PET-OMAD, anharmonic (SCPH), static frequency at 300 K (on a structure that the potential relaxed and DFT didn't) run on BiAgS₂ (Fd-3m, #227), temperature: 300 finished: static frequency of the lowest optical mode at Γ at 300 K by SCPH in a learned potential = 35 cm⁻¹
PET-OMAD, anharmonic (SCPH), static frequency at 300 K, on a structure that the potential relaxed and DFT didn't run on dolomite CaMgC₂O₆ (R-3, #148), temperature: 300 finished: static frequency of the lowest optical mode at Γ at 300 K by SCPH in a learned potential = 139 cm⁻¹
PET-OMAD, anharmonic (SCPH), static frequency at 300 K, on a structure that the potential relaxed and DFT didn't run on Ba2TeF2 (I4/mmm), temperature: 300 finished: static frequency of the lowest optical mode at Γ at 300 K by SCPH in a learned potential = 73 cm⁻¹